DFT results

[r2SCAN+rVV10 shifted to the HSE06 gap] BaLa2In2Se7 in Pbam: refractive index at long wavelengths = 2.75, electronic permittivity = 7.57, refractive index at 589 nm = 3.08, birefringence at long wavelengths = 0.024, birefringence at 589 nm = 0.075, onset of direct absorption at 1 per μm = 1.90 eV
[DFT (r2SCAN)] TiCu4ZnAl2 in I41/amd, No. 141: unscreened plasma energy of free electrons = 3.43 eV, least unscreened plasma energy over polarisations = 2.69 eV, lowest plasmon = 15.31 eV, sunlight absorbed by an opaque piece = 41 %, daylight through a 10 nm film = 20 %, width of hyperbolic range = 0.00 eV
[r2SCAN+rVV10 shifted to the HSE06 gap] Rb3Ba2US6 in C2/m, No. 12: refractive index at long wavelengths = 2.03, electronic permittivity = 4.13, refractive index at 589 nm = 2.12, birefringence at long wavelengths = 0.061, birefringence at 589 nm = 0.075, Abbe number = 15
[DFT (r2SCAN)] LaCu2InSn in P4/nmm, No. 129: mean Bader charge (La) = 1.52 e, mean Bader charge (Cu) = -0.48 e, mean Bader charge (In) = -0.12 e, mean Bader charge (Sn) = -0.44 e
[DFT (r2SCAN)] ScAu4In in C2/m, No. 12: resistivity times mean free path along worst axis = 17.1 ×10⁻¹⁶ Ω m²
[DFT (r2SCAN)] Al2SiO in I-42d, No. 122: colour CIELAB (L*) = 75, colour CIELAB (a*) = 1, colour CIELAB (b*) = 0.00, colour CIELAB (C*) = 1
[DFT (r2SCAN)] NbV2Pt in Ama2, No. 40: volume = 15 Å³/atom
[r2SCAN shifted to the HSE06 gap] Rb2SnW3O12 in C2, No. 5: onset of direct absorption at 1 per μm = 4.63 eV, theoretical onset above band gap = 0.20 eV, onset of direct absorption at 10 per μm = 5.08 eV, direct absorption at 589 nm = 0.00 per μm, efficiency of an ideal solar cell 0.5 μm thick by direct absorption = 0.0 %
[DFT (r2SCAN)] Ni3Pt in P4/mmm, No. 123: volume = 12 Å³/atom
[DFT (r2SCAN)] Y4RuIr2 in R-3m, No. 166: shear modulus = 39.2 GPa, Young's modulus = 105 GPa, Poisson ratio = 0.33, density = 8.95 g/cm³, hydrostatic bulk modulus = 105 GPa, universal anisotropy index = 1.2
[DFT (r2SCAN)] BaNiN3 in C2/m, No. 12: elastic constant (C44) = 7.0 GPa, elastic constant (C55) = 9.6 GPa, elastic constant (C66) = 8.0 GPa, elastic constant (C15) = -0.9 GPa, elastic constant (C25) = -1.5 GPa, elastic constant (C35) = 0.8 GPa
[DFT (r2SCAN)] Tl2CaIrO6 in P21/c: plasma frequency = 1.67 eV, rms Fermi velocity = 2.70 ×10⁵ m/s, resistivity times mean free path = 54.1 ×10⁻¹⁶ Ω m², lowest plasma frequency = 1.42 eV, highest plasma frequency = 1.81 eV, resistivity times mean free path along best axis = 46.0 ×10⁻¹⁶ Ω m²
[DFT (r2SCAN)] ordered TiCuGe0.5Si0.5As in P-4m2, No. 115: quadrupole coupling size (Ge) = 44.0 MHz, highest NQR line (Ge) = 7.33 MHz, field gradient Vzz (Si) = -4.36 ×10²¹ V/m², field gradient's asymmetry (Si) = 0.00, field gradient Vzz (As) = 10.6 ×10²¹ V/m², field gradient's asymmetry (As) = 0.01
[DFT (r2SCAN)] PdInSn in F-43m, 119Sn Mössbauer spectrum: isomer shift against CaSnO3 or SnO2 (Sn) = 2.05 mm/s, quadrupole splitting (Sn) = 0.00 mm/s
[DFT (r2SCAN)] W2MoCr in P4/mmm, No. 123: site moments (W) = -0.05 μB, site moments (Mo) = 0.05 μB, site moments (Cr) = 0.16 μB
[DFT (r2SCAN)] DyRu2SiC in Cmcm: unscreened plasma energy of free electrons = 3.47 eV, least unscreened plasma energy over polarisations = 2.89 eV, lowest plasmon = 19.00 eV, sunlight absorbed by an opaque piece = 47 %, daylight through a 10 nm film = 25 %, width of hyperbolic range = 0.00 eV